Task: estimate the DFT-LDA result for intermetallic GaAlBi2 (Ama2) (remark: doubtful: it includes the strain energy of another functional's geometry).
Answer: energy relative to the ordered I-42d structure -0.756 meV atom⁻¹

Q: What does WC give for Ni2V2O7 (nickel(II) pyrovanadate) (C2/c) (remark: not the ground state; doubtful: it includes the strain energy of another functional's geometry)?
A: The ΔEf is -1.78 eV atom⁻¹.

Task: estimate the PET-OMat-S (machine-learned potential) result for intermetallic TiRuCoAl (Pmmm).
Answer: cell volume per atom 13.2 Å³/atom

Task: estimate the HSE06 hybrid DFT result for Al2TeO6 (P-31m) (+1.5% equibiaxial strain in (11-20)).
Answer: lattice strain Δd/d0 of the (11-20) planes -0.939 %

Q: What does rev-vdW-DF2 give for MgSnO3 (magnesium metastannate) (P4mm)?
A: The ΔEf is -1.91 eV atom⁻¹.

Task: estimate the rev-vdW-DF2 result for TiZr2S3Se3 (R3) (ε_[11-20] = +1%, uniaxial).
Answer: E(ε) − E(0) 0.772 meV atom⁻¹ and stress along the uniaxial loading direction (positive for tension) 1.123 GPa

Q: What does r²SCAN+rVV10 give for AgC2N3 (silver(I) dicyanamide) (Pnma) (+2.4% equibiaxial strain in (100))?
A: The calculated band gap is 3.89 eV.

Q: What does EAM (force field) give for intermetallic CoPdNi4 (Pm)?
A: The cell volume per atom is 11.7 Å³/atom.

Q: What does DFT (PBEsol) give for CoPtNi2Si4 (cobalt platinum nickel silicide) (Pm) (ε_[100] = +2%, uniaxial)?
A: The density of states within about 0.2 eV of the Fermi energy is 0.270 states/eV per atom and the stress along the uniaxial loading direction (positive for tension) is 2.606 GPa.

Q: What does r²SCAN+D3(BJ) give for MgAg2ZrSe4 (magnesium silver zirconium selenide) (I-4) (lattice parameters set to MgAg2TiSe4 values)?
A: The calculated band gap is 1.92 eV.

Task: estimate the PET-OMat-S (machine-learned potential) result for CaMoMnP2 (calcium molybdenum manganese phosphide) (I-4m2).
Answer: bulk modulus K 51 GPa

Q: What does DFT (PBEsol) give for intermetallic CrFe5Zn2 (I4/mmm) (remark: doubtful)?
A: The density is 8.619 g/cm^3, the nearest-neighbor distance averaged over all atoms is 2.449 Å, the cell parameter a is 3.552 Å, the unit-cell edge length c is 14.11 Å and the average distance from the Zn site to its 12 nearest neighbors is 2.557 Å.

Q: What does r²SCAN+D3(BJ) give for C10H34N4Li2O22P4 (P-1) (remark: doubtful)?
A: The CBM effective mass is 8.66 m₀.

Q: What does DFT (PBEsol) give for Na2IrBr6 (sodium iridium bromide) (Fm-3m)?
A: The frequency of the lowest Γ-point optical mode (negative values denote imaginary frequencies) is -55.52 1/cm.

Q: What does HSE06 hybrid DFT give for cubic quadruple perovskite Mn7CaO12 (remark: not the ground state)?
A: The maximum local spin moment is 3.881 μB.

Task: estimate the r2SCAN meta-GGA result for Zn5Cd3S6Te2 (P3m1) (+1.6% equibiaxial strain in (0001)).
Answer: E(ε) − E(0) 4.198 meV atom⁻¹ and mean biaxial stress (tension positive) 1.722 GPa